With DFT (r2SCAN), we obtain for an O atom (bonded to 2 Ga and 1 Zn; 3.30 Å from the defect) at interstitial H (charge +1; as a hydroxyl; nearest metals Ga at 2.3 Å, Zn at 2.4 Å, Ga at 2.5 Å, Zn at 2.7 Å and Ga at 2.9 Å) in amorphous multicomponent oxide with In, Ga and Zn cations in a mole ratio of 1:2:1 (remark: such values missed their lab check; a learned potential made the glass) a ¹⁷O QCC (C_Q) of 5.52 MHz and a quadrupolar asymmetry of 0.29.
With r2SCAN+rVV10, we obtain for the reaction O-[C4H12NSi]* + Ru(EtCp)2 → O-Ru(EtCp)* + [C4H12NSi]EtCp (Ru(EtCp)2 = bis(ethylcyclopentadienyl)ruthenium) at a full inhibitor layer of bis(dimethylamino)dimethylsilane (bound by SiMe2(NMe2)2 + H* → SiC4H12N* + C2H7N; 2.1 per nm²) on OH-terminated amorphous SiO2 (4.1 OH nm⁻²) (1.45 nm² cell) (remark: not checked against measurements; from a constrained structure, not a true saddle; one patch of a glass that a learned potential made; the slab has a lower form) a ΔE‡ relative to the separated reactants of 3.41 eV and an activation barrier from the adsorbed state of 4.20 eV.
With DD-PBE0 on HSE06 geometries, we obtain for P on Si's site next to P on Si's site in beta-Si3N4 [P63/m] (charge -1, spin 1/2, about C1 symmetry, nucleus: Si with 4 N at 1.73 to 1.76 Å, 2.99 Å from the atom with the most spin) (remark: this charge is never the stable one; the isotropic part lacks core polarization) a ²⁹Si a_iso of -33.8 MHz and a ²⁹Si anisotropic HFCC A_aniso (A∥ = A_iso + 2A_aniso) of -1.64 MHz.
Calculations on gaseous SnMe (name: methyltin) with PBE0-D3(BJ)//ωB97X-D3(BJ) (remark: not checked against measurements) yield a VIE of 6.80 eV, an adiabatic IE of 6.78 eV, a vertical electron affinity of 0.89 eV, an adiabatic EA of 0.94 eV and a vertical detachment energy of the anion of 0.96 eV.
With BEEF-vdW on rev-vdW-DF2 geometries, we obtain for an ordered monolayer of the thiol C7H8S (R-SH → RS* + ½ H2, R = benzyl) on bare Au(111) surface (3.92 molecules per nm², 2 per cell) (remark: not checked against measurements; without the herringbone reconstruction) a bare-surface work function Φ0 of 5.39 eV.
Calculations on a Ga atom (bonded to 4 O; 3.72 Å from the defect) at an O vacancy holding one H (charge -1; as H on metal; the missing O was bonded to 1 In, 1 Ga and 1 Zn; nearest metals In at 2.0 Å, Zn at 2.0 Å, Ga at 2.0 Å, Ga at 3.0 Å and Zn at 3.7 Å) in low-density a-InGaZnO4 model with ρ = 4.75 g·cm⁻³ with DFT (r2SCAN) (remark: not checked against measurements; a learned potential made the glass; it may ionize in a larger cell; metals trap two of the electrons, and in HSE06 such forms are almost never as stable as charge +1; without the cell's charged background, about 0.2 eV higher per unit of positive charge; with the core hole its sign may differ) yield an initial-state Ga 1s core-level shift (CLS) from the mean Ga binding energy in the defect-free film of -0.14 eV and a ΔEB(Ga 1s, initial state) with respect to the same site in the defect-free cell of 0.01 eV.
With HISS, we obtain for interstitial O in amorphous In-Ga-Zn oxide (In:Ga:Zn = 1:3:2) (at a site where it rests at charge 0 as a peroxide ion, with O bonded to Ga at 1.88 Å, Zn at 2.08 Å, and O bonded to Ga at 1.84 Å, Fermi level at the conduction band minimum, against ½O2) (remark: a learned potential made the glass; not checked against measurements, and a related check on crystals missed; a single hole may be bound too weakly; one site in one model) a formation energy in charge state -1 of -0.23 eV.
Calculations on an interstitial carbon impurity just beneath the (0001) face of ruthenium (1.7 C atoms/nm², most stable site 2.15 to 4.3 Å deep) with rev-vdW-DF2 (remark: this method missed its lab check on pure metals) yield a carbon absorption energy from CH4 gas with release of 2 H2 to the gas phase (positive = endothermic) of 2.84 eV and a relative energy vs. surface C of 1.70 eV.